Formula & Symmetry & System & Method & Volume per atom [A^3/atom] \\
\hline
BaAg3(PO4)2 & P-1 & - & r²SCAN & 13.7 \\
LiNi2P2O8 & Amm2 & - & r²SCAN & 9.8 \\
LuRu3Ge2 & P6/mmm & - & r²SCAN & 16.6 \\
HgTiB & P-3m1 & - & PBE & 14.4 \\
Co5Sc3Sb3 & Imm2 & - & PBE & 15.9 \\
V5Te4 & C2/m & nonmagnetic calculation & r²SCAN & 20.8 \\
AuBiNa2O4 & C2/m & - & r²SCAN & 15.1 \\
Au2CdO2 & I4_1/amd & - & r2SCAN+rVV10 & 16.0 \\
HfSeS & P3m1 & - & LDA & 22.0 \\
VClF2 & C2/c & - & r2SCAN+U & 17.3 \\
Ru2KGe2 & Fddd & - & r²SCAN & 21.1 \\
Mn2NdGe2 & I4/mmm & - & r²SCAN & 19.0 \\